DFT results

Task: estimate the transition-state theory on optB88-vdW//r²SCAN+rVV10 (no better than guessing on published processes) result for the initial uptake of MoCl5 after the inhibitor 1,3-dimethylimidazol-2-ylidene (100 Pa; a full layer wherever it stays) on pristine Mo(110) compared with an amorphous Si3N4 surface carrying 4.3 NH2 and 4.3 NH groups per nm² (precursor pressure at the surface 10 Pa) (remark: r2SCAN+rVV10 missed its lab check on sticking probabilities; first steps on ideal surfaces, not a film's selectivity; one patch of a glass that a learned potential made; the slab has a lower form; this approach missed its lab check on selectivity; uptake on Mo(110) may be too high; uptake on Si3N4 may be too high).
Answer: log10 of the uptake rate on Mo(110) over that on Si3N4 (250 °C) 0.0 and log10 of the uptake rate on Mo(110) over that on Si3N4 (400 °C) 0.0